Calculated properties

At the harmonic transition-state theory on r²SCAN+rVV10//rev-vdW-DF2 level, the reaction Ru(cymene)(chd)* → Ru(cymene)* + chd* on Ru(10-15) (chd: 1,3-cyclohexadiene, cymene: p-cymene) (remark: the same calculation in rev-vdW-DF2 missed its lab check on barriers; an adsorbate's ring lies on the surface, and has nearly left its metal) shows a log10 of the forward rate constant in s⁻¹ (200 °C) of 7.6, a log10 of the forward rate constant in s⁻¹ (300 °C) of 8.6, a log10 of the forward rate constant in s⁻¹ (400 °C) of 9.4 and a log10 of the backward rate constant in s⁻¹ (300 °C, per site at unit coverages) of 1.0.

At the harmonic transition-state theory on r²SCAN+rVV10//rev-vdW-DF2 level, the reaction Ni(EtCp)2* → Ni(EtCp)* + (EtCp)* on Ni/Si-terminated NiSi(111) precovered with 5.2 Cl per nm² (1.54 nm² surface supercell) (remark: the same calculation in rev-vdW-DF2 missed its lab check on clean surfaces' barriers; the layer rearranges into a higher form than its reference, and a lower one may exist; the search may have missed a lower arrangement of the layer; a lower path may have been missed; DFT didn't follow the whole path; the saddle is mainly another motion than the bond's breaking; may be too fast, as any rise to the separated fragments isn't counted) shows a log10 of the forward rate constant in s⁻¹ (200 °C) of 3.2, a log10 of the forward rate constant in s⁻¹ (300 °C) of 4.8 and a log10 of the forward rate constant in s⁻¹ (400 °C) of 5.9.